GGA-PBE gives Ni2GeSi in Pmm2 (remark: without LO-TO splitting) a highest zone-center phonon frequency of 348 cm-1.
GGA-PBEsol predicts that Ru<sub>2</sub>Cu<sub>3</sub>Al<sub>5</sub> in C2/m, #12 (remark: without LO-TO splitting) has a highest zone-center phonon frequency of 373 cm-1.
DFT-LDA gives HfTi<sub>2</sub>Fe in P4/mmm, #123 (remark: without LO-TO splitting) a highest zone-center phonon frequency of 287 cm-1.
PET-MAD-S 1.6 (machine-learned potential) predicts that WMoSi4 in Cmme (remark: without LO-TO splitting) has a highest zone-center phonon frequency of 440 cm-1.
PET-OMat-S (machine-learned potential) gives CoNiSe<sub>4</sub> in P2/m, #10 (remark: without LO-TO splitting) a highest zone-center phonon frequency of 227 cm-1.
MACE-MPA-0 (machine-learned potential) predicts that Nb<sub>2</sub>MnSi<sub>6</sub> in C222, #21 (remark: without LO-TO splitting) has a highest zone-center phonon frequency of 437 cm-1.
PET-OMat-S+D3(BJ) (machine-learned potential) predicts that As<sub>4</sub>P<sub>3</sub>I<sub>3</sub> in Cm, #8 (remark: without LO-TO splitting) has a highest zone-center phonon frequency of 362 cm-1.
SevenNet-l3i5 (machine-learned potential) gives SnSi<sub>2</sub>Ge<sub>3</sub> in Pmn2<sub>1</sub>, #31 (remark: without LO-TO splitting) a highest zone-center phonon frequency of 426 cm-1.
PET-OMat-S (machine-learned potential) predicts that VWSi<sub>4</sub> in Cmmm, #65 (remark: without LO-TO splitting) has a highest zone-center phonon frequency of 417 cm-1.
rigid-ion Morse (force field) gives ZnSnO<sub>3</sub> in C2/m, #12 (remark: without LO-TO splitting) a highest zone-center phonon frequency of 786 cm-1.
PET-OMAD-S (machine-learned potential) predicts that Ga2AlAs2Sb in I-4m2 (remark: without LO-TO splitting) has a highest zone-center phonon frequency of 350 cm-1.
Stillinger-Weber (force field) gives CdHgSSe in P3m1, #156 (remark: without LO-TO splitting) a highest zone-center phonon frequency of 344 cm-1.